First-principles data

compound & case & theory & remark & result \\
\hline
unsupported 6-cation-layer HfO$_{2}$ (100) slab cleaved from the antipolar Pbca phase & indices based on a 10.0 × 5.2 × 5.0 Å unit cell, F substituted for 1 O per 26 Å² on each face, 2 F per O removed & HSE06 on r²SCAN+rVV10 geometries & not checked against measurements; the k-mesh can miss a band edge & E$_{vac}$ − E$_{VBM}$ averaged over both surfaces 9.88 eV; electron affinity χ (two-surface average) 3.89 eV; calculated E$_{g}$ (counting any surface states) 5.99 eV \\
gas-phase dissociative ionization e⁻ + Ti(C5Me5)(OMe)2 → Ti(OMe)2⁺ + C5Me5 + 2 e⁻ & - & r²SCAN-D4//ωB97X-D3(BJ) & not checked against measurements & thermochemical threshold at 0 K 10.12 eV \\
the reaction BCl2* → BCl* + Cl* on Cu(111) & - & rev-vdW-DF2 & not checked against measurements & reaction energy at infinite separation of the adsorbed species -0.41 eV \\
reaction Mo(CO)2(PH3)⁺(g) → Mo(CO)(PH3)(g) + CO⁺(g) & - & ωB97M-V//ωB97X-D3(BJ) & not checked against measurements; a ground state's spin is unsure & 0 K dissociation energy 9.71 eV \\
amorphous SiO2 with 4.1 Si-CH3 per nm² & etch step (*O)3Si(CH3) + HCl(g) → (*O)2SiCl(CH3) + *OH (HCl breaking the Si-O back bond), at the Si that starts bonded to O at 1.62, O at 1.64, O at 1.67 and C at 1.85 Å, whose 1.62 Å bond breaks, 1.45 nm² cell & HSE06-D3(BJ)//r²SCAN+rVV10 with a CCSD(T) cluster correction & r2SCAN+rVV10 missed its lab check on barriers; a higher saddle may lie on the way; may include the release of crowding strain; one patch of a glass that a learned potential made; one site of one small amorphous model; the saddle covers only part of the step & barrier height ΔE‡ above the adsorbed pre-reaction complex 1.35 eV; E(TS) − E(separated reactants) 1.05 eV; energy barrier for the reverse reaction 0.34 eV \\
amorphous In-Ga-Zn oxide (In:Ga:Zn = 2:1:1) & Zn atom (neighbours O at 1.89, 1.95, 1.97 and 2.02 Å; nearest metal In at 2.99 Å), defect-free, quenched sample 5 & LAK ΔSCF on r²SCAN geometries & not checked against measurements; a learned potential made the glass & zinc 2p core-level binding energy minus its mean value in the film without defects 0.15 eV \\
arsenic-doped 2H-WS$_{2}$ (P63/mmc) at a doping level of 3.7×10²⁰ atoms/cm³ (1% S-site substitution) & bulk layered host at its undoped r2SCAN+rVV10 lattice constants, regularly spaced neutral dopants, without spin-orbit effects & TASK on r²SCAN+rVV10 geometries & not checked against measurements & carrier group velocity at the Fermi surface divided by that of the pristine host band, corrected for the array's zone folding 0.98; unfolded spectral weight at the Fermi wave vector k$_{F}$ 90 %; As contribution to the band at the Fermi level 1.9 %; projected weight of the undoped band on the atom to be replaced, at the Fermi surface 0.3 % \\
4-layer MoS$_{2}$ slab with the stacking sequence AbA CaC BcB CbC & bottom-up stacking notation, uppercase anions & r²SCAN+rVV10 & - & lattice constant a (taken from the isolated layer and kept fixed) 3.171 angstrom \\